{"formula": "ErH2/AlGaN2(000-1) interface", "xc": "r²SCAN", "interface energy [J/m²]": 0.59}
{"formula": "Ni alloyed with Nb (T = 900 K)", "xc": "r²SCAN", "free energy of segregation to grain boundaries [eV]": -0.601, "segregation energy at the deepest site [eV]": -0.719, "volume added per dissolved atom [Å³]": 6.875}